Q: What does HSE06 on r2SCAN geometries give for a Ga atom (bonded to 5 O; to 4 O without the defect; 3.23 Å from the defect) at an O vacancy holding one H (charge -1; as H on metal; the missing O was bonded to 2 Ga and 1 Zn; nearest metals Zn at 1.8 Å, Ga at 1.8 Å, Ga at 2.4 Å, Ga at 3.0 Å and Ga at 3.2 Å) in amorphous gallium-zinc oxide (2:1 Ga:Zn) (remark: such values missed their lab check; a learned potential made the glass; it may ionize in a larger cell; metals trap two of the electrons)?
A: The NQCC C_Q for Ga-71 is -7.7 MHz.

Task: estimate the LAK on r2SCAN geometries result for a Ga atom (bonded to 5 O; 3.07 Å from the defect) at an O vacancy holding one H (charge -1; as H on metal; the missing O was bonded to 1 In and 2 Ga; nearest metals Ga at 1.7 Å, In at 1.9 Å, Ga at 2.1 Å, Ga at 3.1 Å and Ga at 3.6 Å) in amorphous indium-gallium oxide (1:5 In:Ga) (remark: such values missed their lab check; a learned potential made the glass; metals trap two of the electrons, and in HSE06 such forms are almost never as stable as charge +1).
Answer: NQCC C_Q for Ga-71 -18.3 MHz

Task: estimate the HSE06 on r2SCAN geometries result for a Ga atom (bonded to 4 O; 3.71 Å from the defect) at an O vacancy holding one H (charge -1; as H on metal; the missing O was bonded to 3 Ga; nearest metals Ga at 1.6 Å, Ga at 2.1 Å, Ga at 2.9 Å, In at 3.1 Å and In at 3.4 Å) in amorphous indium-gallium oxide (1:2 In:Ga) (remark: such values missed their lab check; a learned potential made the glass; metals trap two of the electrons, and in HSE06 such forms are almost never as stable as charge +1; includes a lasting rearrangement of the glass).
Answer: NQCC C_Q for Ga-71 -15.6 MHz

Q: What does LAK on r2SCAN geometries give for a Ga atom (bonded to 5 O; 3.72 Å from the defect) at interstitial H (charge -1; as a hydroxyl; nearest metals Ga at 2.4 Å, Ga at 2.6 Å, Zn at 2.6 Å, Ga at 2.7 Å and Zn at 2.9 Å) in amorphous Ga-Zn oxide (Ga:Zn = 5:1) (remark: such values missed their lab check; a learned potential made the glass; metals trap two of the electrons; includes a lasting rearrangement of the glass)?
A: The NQCC C_Q for Ga-71 is 21.8 MHz.

Task: estimate the HSE06 on r2SCAN geometries result for a Ga atom (bonded to 5 O at 1.84 to 2.25 Å) in non-crystalline Ga2O3 (melt-quench model no. 6, without defects) (remark: such values missed their lab check; a learned potential made the glass).
Answer: NQCC C_Q for Ga-71 -12.6 MHz

Task: estimate the HSE06 on r2SCAN geometries result for a Ga atom (bonded to 5 O at 1.89 to 2.00 Å) in amorphous indium-gallium oxide (1:1 In:Ga) (melt-quench model no. 7, without defects) (remark: such values missed their lab check; a learned potential made the glass).
Answer: NQCC C_Q for Ga-71 -22.3 MHz

Q: What does DFT-r2SCAN give for a Ga atom (bonded to 4 O at 1.79 to 1.86 Å) in amorphous gallium-zinc oxide (1:1 Ga:Zn) (melt-quench model no. 6, without defects) (remark: such values missed their lab check; a learned potential made the glass)?
A: The NQCC C_Q for Ga-71 is -11.4 MHz and the EFG tensor asymmetry is 0.88.

Q: What does HSE06 on r2SCAN geometries give for a Ga atom (bonded to 4 O; to 5 O without the defect; 2.34 Å from the defect) at an O vacancy (charge +2; the missing O was bonded to 3 Ga and 1 Zn; nearest metals Ga at 2.1 Å, Ga at 2.3 Å, Ga at 2.3 Å, Zn at 2.4 Å and Ga at 3.0 Å) in amorphous indium gallium zinc oxide with an atomic ratio of In:Ga:Zn = 1:3:2 (remark: such values missed their lab check; a learned potential made the glass; the sign means little, as η is near 1)?
A: The NQCC C_Q for Ga-71 is 18.9 MHz.

Task: estimate the DFT-r2SCAN result for a Ga atom (bonded to 5 O; 3.85 Å from the defect) at interstitial H (charge -1; as H on metal; nearest metals Ga at 1.6 Å, Zn at 2.1 Å, In at 2.8 Å, Zn at 3.0 Å and Zn at 3.2 Å) in amorphous indium gallium zinc oxide with an atomic ratio of In:Ga:Zn = 1:2:1 (remark: such values missed their lab check; a learned potential made the glass; usually not the lowest form at this charge).
Answer: NQCC C_Q for Ga-71 -23.2 MHz and EFG tensor asymmetry 0.62

Task: estimate the DFT-r2SCAN result for a Ga atom (bonded to 4 O; 2.87 Å from the defect) at interstitial H (charge +1; as a hydroxyl; nearest metals Ga at 2.4 Å, In at 2.6 Å, Zn at 2.7 Å, Ga at 2.9 Å and Zn at 3.4 Å) in InGaZnO4 in a low-density amorphous state at 5.24 g/cm³ (remark: such values missed their lab check; a learned potential made the glass).
Answer: NQCC C_Q for Ga-71 -18.5 MHz and EFG tensor asymmetry 0.44

Q: What does LAK on r2SCAN geometries give for a Ga atom (bonded to 5 O; 3.86 Å from the defect) at an O vacancy holding one H (charge +1; as H on metal; the missing O was bonded to 3 Ga and 1 Zn; nearest metals Ga at 1.8 Å, Ga at 2.0 Å, Ga at 2.4 Å, Zn at 2.6 Å and Ga at 3.6 Å) in amorphous In-Ga-Zn oxide (In:Ga:Zn = 1:4:1) (remark: such values missed their lab check; a learned potential made the glass; the sign means little, as η is near 1)?
A: The NQCC C_Q for Ga-71 is 12.1 MHz.

Q: What does DFT-r2SCAN give for a Ga atom (bonded to 4 O at 1.80 to 1.91 Å) in amorphous In-Ga-Zn oxide (In:Ga:Zn = 2:3:1) (defect-free, quenched sample 8) (remark: such values missed their lab check; a learned potential made the glass; the sign means little, as η is near 1)?
A: The NQCC C_Q for Ga-71 is -15.9 MHz and the EFG tensor asymmetry is 0.97.